1. Mn$_{3}$LaSr$_{2}$O$_{9}$ in C2/c, no. 15: r2SCAN+U Sr 4d contribution to N(E$_{F}$) in states per eV per Sr atom 0.00, La 5d contribution to N(E$_{F}$) in states per eV per La atom 0.00, La 4f contribution to N(E$_{F}$) in states per eV per La atom 0.00, Mn 3d contribution to N(E$_{F}$) in states per eV per Mn atom 0.024, O 2p contribution to N(E$_{F}$) in states per eV per O atom 0.005